Calculated properties

Task: estimate the r²SCAN result for ScMg3Co8 (space group P3m1, trigonal).
Answer: resistivity × MFP, worst axis 13.7 ×10⁻¹⁶ Ω m² and charge-current spin polarization P_j 46 %

Task: estimate the r²SCAN result for Cu2NiSn (space group Pmmn, orthorhombic).
Answer: resistivity × MFP, worst axis 11.9 ×10⁻¹⁶ Ω m²